Simulation summary

formula	space group	case	functional	remark	result
the gas-phase protolysis Al(CH3)2Cl + H2O2 → Al(CH3)(OOH)Cl + CH4	-	-	r²SCAN-D4//ωB97X-D3(BJ)	-	reaction enthalpy at 298 K -158.3 kJ/mol
decomposition of SiCl2I* into SiCl2* and I* over the Mo/Si-terminated (110) facet of MoSi2 in its tetragonal phase	-	-	rev-vdW-DF2	not checked against measurements	reaction energy (each species adsorbed separately) -0.01 eV
gaseous BMe2(hfac)	-	name: (hexafluoroacetylacetonato)dimethylborane	G0W0@ωB97X-D3(BJ)//ωB97X-D3(BJ)	-	binding energy of occupied level 19 (counted from the highest, with levels of like energy grouped) 19.8 eV
cleavage of the Cd–Se bond by HF in water for the Cd(OH)(H2O)2-SeH cluster model of CdSe	-	plus 3 explicit H2O, etchant conc. 1 M, route beginning with attachment of the incoming group to the metal	LC-ωPBE-D3(BJ)/SMD//B3LYP-D4	this method missed its lab check; the change with temperature is unreliable; the metal has fewer neighbors than in many solids, so may react far more easily than its film; the metal may hold too few waters; ωB97M-V's barriers on metals are below measured ones	log10 of the Eyring rate per bond in s⁻¹ (80 °C, 1 mol/L of etchant) 3.2
amorphous In-Ga-Zn oxide (In:Ga:Zn = 4:1:1)	-	O atom (bonded to 4 In at 2.12 to 2.29 Å), defect-free, quenched sample 5	HSE06 on r²SCAN geometries	such values missed their lab check; a learned potential made the glass	quadrupole coupling C_Q of ¹⁷O -1.39 MHz
aqueous-phase scission of the Si-C linkage by NH2O⁻ in the Si(OSiH3)(OH)2-CH3 cluster representing an organosilicate low-κ dielectric	-	3 additional explicit water molecules, 1 M etchant, associative mechanism	ωB97M-V/C-PCM//B3LYP-D4	this method missed its lab check	Gibbs energy of the reactant complex relative to the separated reactants (25 °C) -30.1 kJ/mol; Gibbs energy of the first transition state relative to the separated reactants (Si-O forms, 25 °C) 21.8 kJ/mol; Gibbs energy of the intermediate relative to the separated reactants (adduct, 25 °C) 4.4 kJ/mol; Gibbs energy of the second transition state relative to the separated reactants (Si-C breaks and H transfer, 25 °C) 118.5 kJ/mol; Gibbs energy of the product complex relative to the separated reactants (25 °C) -99.7 kJ/mol
wurtzite-phase AlN (0001) layer between two grounded O-terminated IrO2 (101) contacts	-	8 cation planes thick, rutile IrO2 strained to fit the film, single domain, polarized from bottom to top, with one N vacancy in the outermost layer at the top interface, one per 50 Å², neutral cell, planes counted from the interface that the polarization points away from	r²SCAN+rVV10	not checked against measurements; an electrode reconstructed	mean cation Bader charge in cation plane 1 2.42 e; mean cation Bader charge in cation plane 2 2.40 e; mean cation Bader charge in cation plane 3 2.40 e; mean cation Bader charge in cation plane 4 2.40 e; mean cation Bader charge in cation plane 5 2.40 e; mean cation Bader charge in cation plane 6 2.40 e
4H-SiC	-	defect pair of an Al atom occupying a Si lattice site and antisite C on the Si sublattice (Al_Si–C_Si), lowest formation energy configuration for each q	DFT-r2SCAN	not checked against measurements	lowest principal value of the elastic dipole (positive if it expands the crystal) (charge 0) -13.6 eV; middle principal value of the elastic dipole (positive if it expands the crystal) (charge 0) -7.5 eV; highest principal value of the elastic dipole (positive if it expands the crystal) (charge 0) -5.6 eV
sublimation Ti2(C5Me5)2F6(s) → Ti2(C5Me5)2F6(g)	-	crystalline molecular solid, P21/c symmetry, primitive-cell Z = 6	r²SCAN-D4//rev-vdW-DF2	the same calculation in rev-vdW-DF2 missed its lab check on differences between like compounds	static sublimation energy (no vibrations) 129.4 kJ/mol; sublimation enthalpy at 298 K (estimated as the static energy minus 2RT) 124.4 kJ/mol; D4 dispersion part of the static sublimation energy 77.2 kJ/mol
α-cristobalite SiO2(101) surface with 4.9 single silanol groups per nm²	-	O atom (bonded to C and Ga; accepting 2 H bonds from O) of intact adsorbed GaMe2(OiPr), coverage = 0.61/nm2	r²SCAN ΔSCF on r²SCAN+rVV10 geometries	not checked against measurements	core-level O 1s binding-energy shift (relative to O bonded to C and Ga in gaseous GaMe2(OiPr)) 0.37 eV; initial-state part of the O 1s shift (relative to O bonded to C and Ga in gaseous GaMe2(OiPr)) 1.09 eV; final-state (screening) part of the O 1s shift (relative to O bonded to C and Ga in gaseous GaMe2(OiPr)) -0.72 eV
one Br atom on free-standing monolayer 1H-MoS2 with one S vacancy in the upper face	-	where it lands from above	RPBE-D3(0) on r²SCAN+rVV10 geometries	-	net spin moment 1 μB
Ti(N(CH3)2)4* on Ti5Si3(0001) (Si/Ti-terminated)	-	-	detailed balance with unit sticking on optB88-vdW//rev-vdW-DF2	the same calculation in rev-vdW-DF2 missed its lab check on binding energies	log10 of the desorption rate constant in s⁻¹ (200 °C) -11.6; log10 of the desorption rate constant in s⁻¹ (300 °C) -5.6; log10 of the desorption rate constant in s⁻¹ (400 °C) -1.4
wurtzite Al0.75Sc0.25N with Zn on 2.08% of the cation sites and Hf on 2.08% of the cation sites	-	stress-free, one quasi-random Al34Sc12HfZnN48 cell, lowest unconstrained path found for polarization reversal in 48 formula units	HSE06 on r²SCAN+rVV10 geometries	not checked against measurements	switching barrier 66.7 meV per formula unit
non-crystalline In-Zn oxide of metal composition In:Zn = 1:2	-	metal atom (of those within 4 Å) whose 1s level changes most at interstitial H (charge +1)	r²SCAN ΔSCF	not checked against measurements; a learned potential made the glass; without the cell's charged background, about 0.2 eV higher per unit of positive charge; some sites include a lasting rearrangement of the glass	core-level In 3d binding-energy shift (relative to its element's mean in the defect-free film, mean over 6 sites where that is In) 0.19 eV; core-level In 3d binding-energy shift (relative to its element's mean in the defect-free film, lowest of 6 sites where that is In) -0.02 eV; core-level In 3d binding-energy shift (relative to its element's mean in the defect-free film, highest of 6 sites where that is In) 0.46 eV
amorphous oxide with a metal composition of In:Ga:Zn = 1:1:2	-	Ga atom (bonded to 4 O at 1.83 to 1.91 Å) (the lower in coupling of 2 such), defect-free, melt-quenched sample 8	HSE06 on r²SCAN geometries	such values missed their lab check; a learned potential made the glass	quadrupole coupling C_Q of ⁷¹Ga -10.7 MHz
H at an interstitial site in amorphous In-Hf-Zn oxide (In:Hf:Zn = 3:1:2 at. ratio)	-	number of atoms: 145, sample index: 4, Fermi level: CBM, reference: ½H2	DFT-r2SCAN	a learned potential made the glass; not checked against measurements	formation energy at the most stable site (charge +1) -0.98 eV; formation energy at the most stable site (charge -1, counting only the hydride at -1) 0.31 eV
Si-C bond breaking by aqueous F⁻/NH4⁺ etchant in the Si(OH)F2-CH3 cluster model of low-k carbon-doped oxide	-	associative mechanism, 3 additional explicit waters, preformed etchant complex at 1 mol/L	PBE0-D3(BJ)/SMD//B3LYP-D4	this method missed its lab check	Gibbs energy of the third intermediate relative to the separated reactants (adduct, 25 °C) 66.4 kJ/mol; Gibbs energy of the fourth transition state relative to the separated reactants (Si-C breaks and H transfer, 25 °C) 153.0 kJ/mol; Gibbs energy of the product complex relative to the separated reactants (25 °C) -83.7 kJ/mol
interstitial H in amorphous In-Mg oxide (In:Mg = 5:1)	-	145-atom sample no. 5	HISS + transition-state theory with r²SCAN prefactors	a learned potential made the glass; the activation energy is too high, to judge by measurements on In-Ga-Zn oxides	activation energy of the defect's diffusivity (charge +1, 100 to 400 °C) 1.06 eV; log10 of the diffusivity's Arrhenius prefactor in cm²/s (charge +1, 100 to 400 °C) -2.4
amorphous Ga-Zn oxide (Ga:Zn = 1:2)	-	Zn atom (bonded to 4 O; 3.61 Å from the defect) at an O vacancy (charge 0; the missing O was bonded to 2 Ga and 1 Zn; nearest metals Zn at 1.5 Å, Ga at 1.9 Å, Ga at 2.4 Å, Ga at 2.9 Å and Zn at 3.2 Å)	DFT-r2SCAN	such values missed their lab check; a learned potential made the glass; includes a lasting rearrangement of the glass	quadrupole coupling C_Q of ⁶⁷Zn 22.3 MHz; field-gradient asymmetry η 0.16
Zr-O bond scission in ZrF3-OSi(OH)3 (Zr silicate cluster model) by aqueous HF in the presence of H3O⁺	-	3 additional explicit water molecules, 1 M preassociated etchant, incoming ligand binds to the metal first	PBE0-D3(BJ)/SMD//B3LYP-D4	this method missed its lab check; in ωB97M-V/SMD it lies below a neighboring minimum, so is no barrier from that side; includes the metal's uptake of water; the metal may hold too few waters; forms with a further bridge, which can be much lower, were left out	Gibbs energy of the second transition state relative to the separated reactants (H transfer, 25 °C) -3.3 kJ/mol
the gas-phase ligand exchange Sc(acac)3 + BH3 → ScH(acac)2 + BH2OC(CH3)(CHC(CH3)(O))	-	acac: acetylacetonate	ωB97M-V//ωB97X-D3(BJ)	not checked against measurements	reaction enthalpy at 298 K 72.0 kJ/mol; Gibbs energy of reaction at 100 °C and 1 bar 61.8 kJ/mol; Gibbs energy of reaction at 200 °C and 1 bar 58.4 kJ/mol; Gibbs energy of reaction at 300 °C and 1 bar 55.0 kJ/mol; Gibbs energy of reaction at 400 °C and 1 bar 51.6 kJ/mol
gaseous W(OMe)	-	name: methoxotungsten	binary-encounter-Bethe (BEB) theory on G0W0 levels//ωB97X-D3(BJ)	not checked against measurements; a ground state's spin is unsure	total electron-impact ionization cross section at 50 eV 11.8 Å²; total electron-impact ionization cross section at 70 eV 12.0 Å²; total electron-impact ionization cross section at 100 eV 11.4 Å²; total electron-impact ionization cross section at 200 eV 8.92 Å²; total electron-impact ionization cross section at 500 eV 5.20 Å²; total electron-impact ionization cross section at 1000 eV 3.15 Å²
Hf0.5Zr0.5O2 in the polar orthorhombic Pca2_1 structure with N substituted on 1.56% and F on 1.56% of the anion sites	-	stress-free, one Hf16Zr16O62NF SQS, homogeneous ferroelectric reversal along the tetragonal-mediated path	HSE06 on r²SCAN+rVV10 geometries	-	calculated band gap (at the transition state) 5.55 eV
monoclinic HfO2	P21/c, #14	defect pair of a Nb atom occupying a Hf lattice site and a Sr atom occupying a Hf lattice site (Nb_Hf–Sr_Hf), lowest formation energy configuration for each q	DFT-HSE06	the pair may not be bound; the supercell may bias an open shell's anisotropy; not checked against measurements	slope of the formation energy with tensile biaxial strain in the (001) plane (charge -3, Fermi level at the valence band top) -387 meV/%; slope of the formation energy with tensile strain under uniaxial stress along [100] (charge -3, Fermi level at the valence band top) -209 meV/%
Ca/Sn co-doped rocksalt GaN with 25% Ca and 25% Sn on the cation sites	-	zero external stress, random alloy modelled by one Ga24Ca12Sn12N48 SQS	HSE06 on r²SCAN+rVV10 geometries	not checked against measurements	highest filled level relative to the wurtzite phase's (aligned at the anions) -0.50 eV; lowest empty level relative to the wurtzite phase's (aligned at the anions) 0.57 eV
h-BN	P63/mmc, #194	defect pair of a Mg atom occupying a B lattice site and antisite N on the B sublattice (Mg_B–N_B), at the measured lattice, charge -1, atom: Mg with 4 N at 1.89 to 2.24 Å, part of the defect	r²SCAN ΔSCF	such values missed their lab check, which had only other elements; the frozen core may make Mg's shifts 10 to 20% too large	core-level Mg 2p binding-energy shift (relative to Mg on B's site at charge -1) 0.29 eV; initial-state part of the Mg 2p shift (relative to Mg on B's site at charge -1) 0.31 eV; final-state (screening) part of the Mg 2p shift (relative to Mg on B's site at charge -1) -0.02 eV
AlH* dissociation to Al* and H* on the Pt(111) surface	-	-	RPBE//rev-vdW-DF2	no saddle, as the path falls straight to the products	energy of the proposed path's top above the adsorbed reactant 0.38 eV
the reaction SiH2Cl2* → SiH2Cl* + Cl* on Si-terminated NbSi2(10-12) precovered with 3.9 N(CH3)2 per nm²	-	1.53 nm² cell	harmonic transition-state theory on r²SCAN+rVV10//rev-vdW-DF2	the same calculation in rev-vdW-DF2 missed its lab check on clean surfaces' barriers; the barrier may be far too high, as the path may not begin at the reactant's lowest pose; the layer rearranges into a higher form than its reference, and a lower one may exist; getting through the layer probably has a higher barrier; the saddle is mainly another motion than the bond's breaking; further bonds break past the saddle	log10 of the reaction probability per collision from the gas (300 °C, if the layer doesn't block it) -3.7
ferroelectric TaLiO3	-	Na atom occupying a Ta lattice site (Na_Ta)	DFT-r2SCAN	this charge state isn't settled	distance from the Na atom to its nearest neighbour, O (charge +1) 2.03 Å; displacement of the Na atom from the lattice site (charge +1) 0.49 Å
non-crystalline In-Ga oxide of metal composition In:Ga = 1:5	-	O atom (neighbours Ga at 1.81 Å (which has 4 O), Ga at 1.89 Å (5 O), Ga at 2.00 Å (4 O); 2.4 Å from the defect) at an O vacancy with one H 4.1 Å away (charge +1; as H on metal; the missing O was bonded to 3 Ga; the metals nearest to the vacant site are Ga at 2.2 Å, Ga at 2.6 Å, Ga at 2.9 Å, Ga at 3.1 Å and Ga at 3.1 Å)	LAK on r²SCAN geometries	such values missed their lab check; a learned potential made the glass	quadrupole coupling C_Q of ¹⁷O 3.56 MHz; field-gradient asymmetry η 0.74
H2 adsorbed on Al/Rh-terminated RhAl(110) precovered with 13.8 H per nm²	-	1.01 nm² cell	RPBE//rev-vdW-DF2	a rough estimate, and no saddle	energy to press the molecule through the layer, relative to the gas 0.34 eV
sublimation Er2(OtBu)2(C5H5)4(s) → Er2(OtBu)2(C5H5)4(g)	-	crystalline molecular solid, P21/c symmetry, primitive-cell Z = 2	rev-vdW-DF2	this method missed its lab check on differences between like compounds; this functional's sublimation energies depend on the pseudopotentials	static sublimation energy (no vibrations) 173.9 kJ/mol; sublimation enthalpy at 298 K 169.9 kJ/mol; energy to separate the crystal into unrelaxed molecules 177.6 kJ/mol; energy change of a free molecule on relaxing from its shape in the crystal -3.6 kJ/mol